DFT results

| Crystal | Space group | Theory | Bulk modulus [GPa] | measured |
|---|---|---|---|---|
| LiBi3S5 (lithium bismuth sulfide) | C2/m | r2SCAN+rVV10 | 47 | - |
| HgGe5Si2As2 | I-4m2 | DFT (r2SCAN) | 69 | - |
| ZnMnSe2 | I-42d | DFT (r2SCAN) | 58 | Zn0.5Mn0.5Se (alloy): bulk modulus 55 GPa (ultrasonic) |
| ScTe (scandium monotelluride) | P63/mmc | r2SCAN+rVV10 | 71 | - |
| HfIrSn intermetallic | P-62c | DFT (r2SCAN) | 176 | - |
| MgGa2N2 (magnesium gallium nitride) | P3m1 | DFT (r2SCAN) | 133 | - |
| HgNiPtO4 (mercury nickel platinum oxide) | P4122 | r2SCAN+U | 163 | - |
| CsTi2V3O12 | R-3c | r2SCAN+U | 90 | - |
| Tl4Si2Te5Se | P-1 | r2SCAN+rVV10 | 22 | - |
| La3As2Se | Immm | r2SCAN+rVV10 | 74 | - |
| Na2LiMgB6C6 | Cm | DFT (r2SCAN) | 130 | - |
| Mg3Au4Zn | P4/mmm | DFT (r2SCAN) | 100 | - |
| SrGa2P2 (strontium gallium phosphide) | P2/m | DFT (r2SCAN) | 64 | - |
| Ir3OsP3Te3Se2 | R3 | r2SCAN+rVV10 | 170 | - |
| HfO2 (hafnium(IV) oxide) | C2/m | DFT (r2SCAN) | 185 | HfO2 (PbCl2 type, Pnma): bulk modulus 340 GPa |
| BaRu2H6 (barium ruthenium hydride) | Fd-3m | DFT (r2SCAN) | 99 | - |